Computed values

When an extra Cu atom in amorphous Nb2O5 (charge +1, mean over cells) is calculated with r2SCAN meta-GGA (remark: a learned potential made the glass), the Bader charge of copper (Cu) at the beginning of the diffusion hop is 0.85 e, the net spin moment at the start of migration is 0 Bohr magnetons, the nearest-neighbour distance of Cu in the initial state of migration is 1.87 Å and the initial-state strain energy of the glass matrix for migration is 0.55 eV.
When an In-vacancy complex in Si (charge 0, spin 1/2, about C2h symmetry, nucleus: In with 6 Si at 2.85 to 2.87 Å, part of the defect, 2.85 Å from the atom with the most spin) is calculated with r²SCAN on HSE06 geometries (remark: sensitive to the k-mesh), the atomic spin population (Voronoi partitioning) is -0.012 electrons.
We ran RPBE on r²SCAN geometries on Mo on Ta's site in amorphous Ni50Ta50 (mean over sites) (remark: the same calculation in r2SCAN missed its lab check; a learned potential made the glass; only 2 sites gave a value; sites were chosen for an easy hop of the host's atom) and found that its vacancy-hop activation energy relative to Ta self-diffusion (migration barrier difference minus binding energy) is 0.54 eV.
We ran r²SCAN + T-matrix and Boltzmann transport on a Ge substitutional on Al in alpha-Al$_{2}$O$_{3}$ (q = +1, defect density 1×10²⁰ cm⁻³, without phonon-carrier scattering, orientational average) (remark: this method missed its lab check on dopants that give free carriers; the defect's scattering is probably a little low) and found that its phonon thermal conductivity k$_{ph}$ at 300 K for a Casimir length of 20 nm is 12.0 W/m·K, its phonon thermal conductivity k$_{ph}$ at 300 K for a Casimir length of 100 nm is 19.6 W/m·K and its phonon thermal conductivity k$_{ph}$ at 300 K for a Casimir length of 1000 nm is 28.7 W/m·K.
When the reaction Ru(tmm)(CO)3* → Ru(tmm)(CO)2* + CO* on Ru(0001) precovered with 5.0 O per nm² (1.59 nm² cell, tmm: trimethylenemethane) is calculated with harmonic transition-state theory on r²SCAN+rVV10//rev-vdW-DF2 (remark: the same calculation in rev-vdW-DF2 missed its lab check on clean surfaces' barriers; may be too fast, as any rise to the separated fragments isn't counted), the base-10 logarithm of the forward reaction rate constant in s⁻¹ at 200 °C is 11.5, the base-10 logarithm of the forward reaction rate constant in s⁻¹ at 300 °C is 11.7, the base-10 logarithm of the forward reaction rate constant in s⁻¹ at 400 °C is 11.9 and the common logarithm of the reaction probability per surface collision from the gas phase at 300 °C, layer blocking not included is 0.0.
We ran ωB97M-V/SMD//B3LYP-D4 on the aqueous In–Sb oxidation reaction between H$_{2}$O$_{2}$ and the In(OH)$_{2}$(H$_{2}$O)–SbH$_{2}$ molecular cluster model of InSb (1 M etchant, +3 explicit H2O, multi-step oxidation) (remark: this method missed its lab check; includes the metal's uptake of water; the metal may hold too few waters) and found that its relative Gibbs energy of the pre-reactive complex (25 °C, separated reactants as zero) is -5.7 kJ/mol, its Gibbs activation energy ΔG‡ of TS1 measured from the separate reactants (2 H transfers with formation of the In-O bond, 25 °C) is 24.8 kJ/mol, its relative Gibbs energy ΔG of the intermediate (bond uncleaved, incoming non-water group bound to the metal, 25 °C, separated reactants as zero) is -5.6 kJ/mol and its ΔG(separated reactants → product complex) at 25 °C is -291.0 kJ/mol.
When C2 on the (110) surface of tungsten is calculated with optB88-vdW//rev-vdW-DF2 (remark: the same calculation in rev-vdW-DF2 missed its lab check), the formation energy with CH$_{4}$(g) and H$_{2}$(g) as reference states is 1.36 eV.
We ran ωB97M-V//r²SCAN+rVV10 on the reaction Mn(CO)* + 2 Cl* → Mn vacancy + MnCl2(CO)(g) at a top Mn atom (originally bonded to 5 Cl) on MnCl$_{2}$ surface with (10-14) orientation (in-plane supercell area: 1.58 nm2) (remark: not checked against measurements) and found that its etch product desorption energy is 3.12 eV.
We ran harmonic transition-state theory on optB88-vdW//rev-vdW-DF2 on the dissociation of adsorbed SiH$_{4}$ into adsorbed SiH$_{3}$ and H on Ni/Si-terminated NiSi(111) at a preadsorbed Si coverage of 2.6 nm⁻² (periodic surface cell of 1.16 square nanometres) (remark: the same calculation in rev-vdW-DF2 missed its lab check on clean surfaces' barriers) and found that its base-10 logarithm of the forward reaction rate constant in s⁻¹ at 200 °C is 7.1, its base-10 logarithm of the forward reaction rate constant in s⁻¹ at 300 °C is 7.7, its base-10 logarithm of the forward reaction rate constant in s⁻¹ at 400 °C is 8.2, its log10 of the site-normalized backward rate constant in s⁻¹ at unit coverages, 300 °C is 3.1 and its log10 of the reactive uptake coefficient per gas-surface collision at T = 300 °C is -3.3.
When the aqueous cleavage of the Si-Si bond of Si(SiH3)F2-SiH3 (a cluster model of silicon) by two HF (3 further explicit waters, etchant at 1 mol/L, its parts already together, an alternative to the lowest path found, associative path) is calculated with DLPNO-CCSD(T)/CBS//B3LYP-D4 plus ωB97M-V/SMD solvation (remark: this method missed its lab check; the vibrations don't confirm a saddle), the effective activation Gibbs energy at 25 °C (maximum rise above the lowest preceding minimum, reactants included) is 103.7 kJ/mol.
When one Ni atom on free-standing pristine graphene, at 2% biaxial tension (where it lands) is calculated with r²SCAN+rVV10, the Q$_{B}$(Ni) is 0.50 e, the Hirshfeld atomic spin moment, Ni is 0.00 Bohr magnetons, the net spin moment is 0 Bohr magnetons and the d$_{min}$(Ni–C) is 2.08 Å.
We ran HSE06 on r²SCAN geometries on an extra Li atom in organosilicate glass (SiCOH) with one methyl group to each Si (Fermi level at mid-gap) (remark: not checked against measurements; the glass is a bond-switching model) and found that its minimum-energy charge state q is 1 e.